Computed values

Formula	Symmetry	System	Theory	Calculated E_gap [eV]
ordered Ge0.25Si0.75	P3m1	-2.4% biaxial strain parallel to (0001)	LAK	0.87
In2SeI4	I4/mmm	-	HSE06	1.36